First-principles data

Compound  Space group  Case  Method  Remark  Result
AgCu2PSe4  I-42m  Zn on Cu's site  HSE06  further charges may be stable  transition level above valence band (+1/0) 1.24 eV; transition level below conduction band (+1/0) 0.01 eV
sphalerite-type cadmium telluride  -  native Cd interstitial  DD-RSH-CAM  further charges may be stable  transition level above valence band (+2/+1) 1.61 eV; transition level below conduction band (+2/+1) 0.36 eV; transition level above valence band (+1/0) 1.71 eV; transition level below conduction band (+1/0) 0.26 eV
lead tetraborate  Pmn2_1  substitutional Tl impurity at the Pb site  DD-RSH-CAM  -  transition level above valence band (+1/0) 1.66 eV; transition level below conduction band (+1/0) 5.21 eV; transition level above valence band (0/-1) 2.35 eV; transition level below conduction band (0/-1) 4.52 eV
KLi4NbO5  P-1  N on O's site, site 2i at 0.42 0.71 0.87  DD-RSH-CAM  further charges may be stable  transition level above valence band (0/-1) 3.32 eV; transition level below conduction band (0/-1) 4.28 eV
Cu2HgSiSe4  Pmn21  Se vacancy, site 4b at 0.23 0.16 0.36  r2SCAN with HSE06 band edges  -  transition level above valence band (+2/0) 0.03 eV; transition level below conduction band (+2/0) 1.01 eV
scandium selenite  P6_3/m  substitutional C impurity at the O site, Wyckoff position 12i (0.17, 0.75, 0.58)  HSE06  further charges may be stable  transition level above valence band (0/-2) 3.94 eV; transition level below conduction band (0/-2) 1.77 eV
wurtzite gallium nitride  -  substitutional Ba impurity at the Ga site  HSE06  further charges may be stable  transition level above valence band (+1/0) 0.35 eV; transition level below conduction band (+1/0) 2.84 eV; transition level above valence band (0/-1) 1.23 eV; transition level below conduction band (0/-1) 1.97 eV
low quartz (silica)  -  F at an interstitial site  HSE06  -  transition level above valence band (+1/0) 1.40 eV; transition level below conduction band (+1/0) 6.41 eV; transition level above valence band (0/-1) 2.04 eV; transition level below conduction band (0/-1) 5.77 eV